{"formula": "spinel CoMn2O4", "xc": "r2SCAN+U", "frequency of the lowest-lying optic mode at the zone centre [cm-1]": 129}
{"formula": "GaIr2O6", "sg": "P42/mnm", "xc": "r²SCAN", "frequency of the lowest-lying optic mode at the zone centre [cm-1]": 120, "highest Γ-point phonon frequency without LO–TO splitting [cm-1]": 796}
{"formula": "CrGa4", "sg": "Im-3m", "xc": "r²SCAN", "frequency of the lowest-lying optic mode at the zone centre [cm-1]": 75, "highest Γ-point phonon frequency without LO–TO splitting [cm-1]": 341}
{"formula": "Ba2GeS4", "sg": "Pnma", "xc": "r2SCAN+rVV10", "frequency of the lowest-lying optic mode at the zone centre [cm-1]": 26, "maximum phonon frequency ω_max at Γ (with NAC) [cm-1]": 441}